Task: estimate the r2SCAN result for Sr2ScMg3Sn4 (P-4m2).
Answer: quadrupole coupling size (Sc) 0.368 MHz and highest NQR line (Sc) 0.079 MHz

Q: What does r2SCAN give for rhombohedral BaPt2Cu (R3m)?
A: The quadrupole coupling size (Cu) is 38.2 MHz and the highest NQR line (Cu) is 19.1 MHz.